Computed values

optB88-vdW//r2SCAN+rVV10 predicts that the reaction O-H* + Ru(PhEt)(Et-chd) → O-Ru(Et-chd)(PhEt·H)* (Ru(PhEt)(Et-chd) = (1-ethyl-1,4-cyclohexadiene)(ethylbenzene)ruthenium) on Cu native-oxide surrogate, Cu<sub>2</sub>O(100) with 5.6 bridging OH per square nanometer (1.43 nm² cell) (remark: r2SCAN+rVV10 missed its lab check on barriers; a lower path may exist; crowded by its periodic images) has an activation energy from the adsorbed state of 1.66 eV.